First-principles data

(100)-oriented tetragonal WRuNi2 surface in I4/mmm, thickness t = 7.3 Å
functional: DFT (PBEsol)
calculated band gap: 0.00 eV

(110)-oriented orthorhombic ScPt2Si surface in Cmcm, thickness t = 10.3 Å
functional: DFT (PBEsol)
calculated band gap: 0.00 eV

Cu2ZnSiS3Te in Cm, (010) surface, 11.3 Å film
functional: HSE06 hybrid DFT
calculated band gap: 2.65 eV

(001)-oriented orthorhombic ordered Rb0.5Li0.5Br surface in Immm, thickness t = 7.7 Å
functional: r2SCAN meta-GGA
calculated band gap: 4.63 eV

Ca3Zn2Ge4 in C2/m, (110) surface, 11.7 Å film
functional: HSEsol
calculated band gap: 0.00 eV

(110)-oriented orthorhombic NaBi3O4Br2 surface in Amm2, thickness t = 5.9 Å
functional: HISS
calculated band gap: 3.57 eV

(10-10)-oriented rhombohedral Y4PdZn2Al surface in R-3m, thickness t = 7.2 Å
functional: HSE06 hybrid DFT
calculated band gap: 0.00 eV

Li2PtAl in F-43m, (110) surface, 8.5 Å film
functional: HSE06 hybrid DFT
calculated band gap: 0.00 eV

orthorhombic InAl3As2P2 in Pmm2
functional: HSE06 hybrid DFT
calculated band gap: 2.00 eV

LaPd4Ge2 in P42/mnm, (001) surface, 9.8 Å film
functional: HSE06 hybrid DFT
calculated band gap: 0.00 eV

zinc-blende BP in F-43m
functional: HSE06 hybrid DFT
calculated band gap: 2.13 eV
experimental value: band gap = 2.1 eV

Sr2Te3Se in P1
functional: HSEsol
calculated band gap: 0.00 eV

triclinic RbCaVI5Cl in P1
functional: HSE06 hybrid DFT
calculated band gap: 2.06 eV

(010)-oriented monoclinic Ru2Co3Ni2 surface in Cm, thickness t = 7.1 Å
functional: HSE06 hybrid DFT
calculated band gap: 0.00 eV

orthorhombic GeSe in Imm2
functional: DFT-LDA
calculated band gap: 0.48 eV
experimental value: GeSe (orthorhombic, Pnma): band gap = 1.1 eV (indirect)

(100)-oriented monoclinic B5As3Sb2 surface in C2, thickness t = 15.7 Å
functional: HSE06 hybrid DFT
calculated band gap: 0.81 eV